compound & symmetry & method & K_0 [GPa] \\
\hline
UVN₂ (uranium vanadium nitride) & Pnma & r2SCAN meta-GGA & 244 \\